At the LAK on r2SCAN geometries level, an O atom (neighbours Ga at 1.80 Å (which has 3 O), Zn at 1.97 Å (4 O), In at 2.12 Å (6 O); 2.76 Å from the defect) at an O vacancy holding one H (charge 0; as H on metal; the missing O was bonded to 2 In, 1 Ga and 1 Zn; nearest metals Zn at 2.1 Å, In at 2.2 Å, In at 2.2 Å, Ga at 2.2 Å and Zn at 3.4 Å) in amorphous 2:1:3 indium-gallium-zinc oxide (remark: not checked against measurements; a learned potential made the glass; this form is never the stable one in HSE06) shows a ¹⁷O isotropic hyperfine coupling constant of -14.2 MHz, a smallest-magnitude principal component of the oxygen-17 hyperfine interaction of -5.2 MHz, a ¹⁷O hyperfine tensor eigenvalue of second-largest magnitude of -5.5 MHz and a principal ¹⁷O HFCC (largest in magnitude) of -32.0 MHz.

At the DFT (r2SCAN) level, a Pᵢ center in gallium monophosphide (charge state +1) (remark: such values missed their lab check, which had only other elements) shows a ΔEB(P 2p) w.r.t. perfect bulk (initial-state approx., 1 atom, 0.0 Å from defect center) of 0.59 eV, a mean initial-state P 2p binding energy shift of 2 atoms at 2.2 Å from the defect centre, relative to the pristine crystal of 0.79 eV, a ΔEB(Ga 2p) w.r.t. perfect bulk (initial-state approx., 1 atom, 2.2 Å from defect center) of 0.38 eV, a mean initial-state Ga 2p binding energy shift of 2 atoms at 2.9 Å from the defect centre, relative to the pristine crystal of 0.20 eV, a ΔEB(Ga 2p) w.r.t. perfect bulk (initial-state approx., 1 atom, 3.2 Å from defect center) of 0.45 eV and a ΔEB(P 2p) w.r.t. perfect bulk (initial-state approx., 1 atom, 3.2 Å from defect center) of 0.25 eV.

At the rev-vdW-DF2 level, the band of the rock of GeH3 bonded to Si (mixed with the rock of GeH3 bonded to Ge; motion of the slab's own bonds; 2 modes per cell) at the reacting site after the step Ge2H6(g) → GeH3* + GeH3* (at neighbouring atoms of two dimers in one row (bare Si and bare Ge)) on otherwise H-covered Si(001)-2×1 (2.4 nm² cell) (remark: the product may have lower forms) shows an intensity-weighted mean harmonic frequency of 454 cm⁻¹.

At the LAK on r2SCAN geometries level, an In atom (bonded to 5 O; 3.73 Å from the defect) at an O vacancy holding two H (charge +2; as one H on metal and a hydroxyl; the missing O was bonded to 2 In and 1 Ga; nearest metals Ga at 1.8 Å, In at 2.4 Å, Zn at 2.9 Å, In at 3.0 Å and In at 3.7 Å) in amorphous InGaZnO₄ generated with a cooling rate of 270 K/ps (remark: such values missed their lab check, which had only other elements; a learned potential made the glass) shows a ¹¹⁵In C_Q of 248 MHz.

According to DFT (r2SCAN), P_Co at the coincidence interface of B20 CoSi(001) with O-terminated α-quartz SiO₂(0001) (substitutional on Co (1.8 Å from the interface plane, one solute per 1.54 nm²), 8:7 commensurate cells, misorientation 0°, SiO₂ strains 2.9% and 1.8%) (remark: not checked against measurements; an idealized interface, with no sites tried inside the SiO2; the partner has distorted; the host has moments that may be an artifact; the interface was relaxed in a higher electronic state) has a bulk-to-segregation-site energy difference for the solute, substitutional in bulk CoSi as reference (negative = exothermic segregation) of -4.83 eV.

According to PBEsol ΔSCF on r2SCAN geometries, the (As_Si–Fᵢ) defect complex in α-quartz silicon(IV) oxide (charge 0, atom: O with 1 Si at 1.65 Å and 1 As at 1.73 Å, 1.7 Å from the defect) (remark: such values missed their lab check) has a ΔBE(O 1s) vs. defect-free bulk of 0.10 eV.

At the r2SCAN+rVV10 level, initially bare Ag(100), after adsorbing 12.0 Br per nm² (1.33 nm² cell) (remark: a rebuilt layer, which a real surface needn't reach; this method missed its lab check on level shifts) shows a work function Φ of 5.59 eV and a work function change relative to the unmodified surface of 1.32 eV.

At the harmonic transition-state theory on optB88-vdW//rev-vdW-DF2 level, bond scission in MoO₂(HCl)N* to give MoO₂N* and HCl* on a β-Mo₂N(001) slab terminated by Mo and N atoms (remark: the same calculation in rev-vdW-DF2 missed its lab check on barriers; only an estimate, as no saddle converged; further bonds break past the saddle) shows a log₁₀ of the forward rate constant kf (s⁻¹) at 200 °C of 12.1, a log₁₀ of the forward rate constant kf (s⁻¹) at 300 °C of 12.2, a log₁₀ of the forward rate constant kf (s⁻¹) at 400 °C of 12.2 and a log10 of the backward rate constant in site⁻¹ s⁻¹ at 300 °C and unit coverages of 10.7.

At the DFT (r2SCAN) level, oxygen vacancy in amorphous Ga–Zn–O (Ga:Zn = 5:1) (averaged across samples) (remark: a learned potential made the glass; not checked against measurements; the RPA puts such levels lower in energy) shows an EC − ε(+2/0) with each charge state at its lowest-energy site of 0.11 eV.

According to ωB97M-V/SMD//B3LYP-D4 with no outer waters, the aqueous conversion of [Cu(CH4N2O)(H2O)2]⁺ (distorted T-shaped, singlet, ligand bound by 1 carbonyl O) to [Cu(CH4N2O)(H2O)]⁺ (linear, singlet, ligand bound by 1 carbonyl O) (balanced by liquid water; ligand, in any protonation state: urea) (remark: not checked against measurements) has a standard ΔG at 25 °C of -4.2 kJ mol⁻¹.

According to rev-vdW-DF2, Si₃H₈ on Si-terminated TaSi₂(10-12) with 9.2 Cl atoms per nm² preadsorbed (A = 1.53 nm²) (remark: the surface itself rearranges; it may split as it lands; may include a further rebuilding of the surface; the layer is metastable) has a Bader charge on the adsorbate (net) of 0.02 e, a work-function difference between the surface with and without the adsorbate of 0.01 eV and a wavenumber of the stiffest harmonic adsorbate mode of 2162 cm⁻¹.

At the DFT (r2SCAN) level, the (C_Si–Ge_Si) defect complex in β-trisilicon tetranitride (charge +1, C1 symmetry, atom: the defect's C, with 3 N as neighbours) shows a highest single-atom vibrational wavenumber with all other atoms frozen of 1090 cm⁻¹, a second-highest vibrational wavenumber from the single-atom partial Hessian (all other atoms frozen) of 1051 cm⁻¹ and an Einstein-oscillator wavenumber ν̃_E for one atom vibrating along its axis of smallest force constant in an otherwise rigid lattice of 601 cm⁻¹.

At the rev-vdW-DF2//r2SCAN+rVV10 level, the reaction [C5H9O2]* + Hf(NMe2)4 → NMe2* + [C5H9O2]Hf(NMe2)3* (Hf(NMe2)4 = tetrakis(dimethylamido)hafnium) at a full inhibitor layer of pivalic acid (bound by tBuCOOH + OH* → C5H9O2* + H2O; 3.3 per nm²) on amorphous HfO₂ surface with an OH density of 6.7 nm⁻² (supercell area of 1.19 nm²) (remark: not checked against measurements; a higher saddle may lie on the way; an unconfirmed saddle; one patch of a glass that a learned potential made) shows a saddle-point energy relative to the isolated reactants of 1.53 eV and an Ea from the adsorbed state of 2.08 eV.

At the RPBE level, tungsten cobalt boride (W₂CoB₂) (space group Immm) (remark: not checked against measurements) shows a G/A (ballistic) across (001) of 0.532 ×10¹⁵ S/m², a G/A (ballistic) across (100) of 0.691 ×10¹⁵ S/m², a G/A (ballistic) across (010) of 0.781 ×10¹⁵ S/m², a G/A (ballistic) across (110) of 0.711 ×10¹⁵ S/m², a G/A (ballistic) across (101) of 0.666 ×10¹⁵ S/m² and a G/A (ballistic) across (011) of 0.720 ×10¹⁵ S/m².

According to RPBE//rev-vdW-DF2, formation of cyclo[C(CCH)CCHCHCH]* and H* from cyclo[C(CCH₂)CCHCHCH]* on the NiAl(110) facet with Al/Ni termination (remark: not checked against measurements) has a ΔEr (each adsorbed species calculated separately) of 0.18 eV.

At the r2SCAN-D4/SMD//B3LYP-D4 level, the aqueous oxidation of the Si-Si bond of SiH(OH)-SiH2 in the ring SiH(OH)(SiH2)4 (a cluster model of amorphous silicon) by peracetic acid (microsolvated by 3 additional H2O, c(etchant) = 1 mol/L, oxidation in multiple steps) (remark: this method missed its lab check) shows a Gibbs free energy of association of the separated reactants into the reactant complex at 25 °C of 14.5 kJ mol⁻¹, a Gibbs free energy of the first transition state (Si-O bond formation) relative to the separated reactants at 25 °C of 68.7 kJ mol⁻¹, a ΔGIM relative to the sum of the isolated reactants (adduct intermediate, T = 25 °C) of 53.0 kJ mol⁻¹, a ΔG(TS2) vs. separated reactants (Si–O forming, Si–Si and O–O breaking, 25 °C) of 40.8 kJ mol⁻¹ and a ΔGPC relative to isolated reactants (T = 25 °C) of -495.7 kJ mol⁻¹.